First-principles data

| formula | symmetry | case | method | remark | electron effective mass [mₑ] |
|---|---|---|---|---|---|
| Ti2SnBa3O9 | No. 123 | - | GGA-PBEsol | - | 0.61 |
| MgSnPbS3 | No. 107 | - | GGA-PBEsol | doubtful | 0.16 |
| MoW2O9 | No. 65 | - | GGA-PBEsol | doubtful: the gap is so narrow that the bands may be inverted | 0.22 |
| HfGeO4 | Cmmm | - | GGA-PBEsol | - | 0.34 |
| AlInCu2O4 | No. 164 | - | GGA-PBE | - | 0.51 |
| lanthanum yttrium oxide | No. 164 | - | GGA-PBEsol | - | 1.03 |
| Zn5SSe4 | No. 160 | biaxially strained by -0.5% in the (0001) plane | PBE+D3(BJ) | - | 0.12 |
| Bi3SbSTe5 | P1 | - | PBE+D3 | doubtful: the gap is so narrow that the bands may be inverted | 0.14 |